Calculated properties

Compound, Symmetry, System, Theory, Remark, Result
TiNiAg, I4mm, -, TASK, -, D(E) averaged from about 0.2 eV below to about 0.2 eV above E_F 0.360 states/eV per atom; Fermi velocity averaged over the Fermi surface 4.483 10⁵ m/s
PtAl3, Pnma, "(100) surface, 10.2 Å film", r2SCAN+rVV10, doubtful, D(E) averaged from about 0.2 eV below to about 0.2 eV above E_F 0.318 states/eV per atom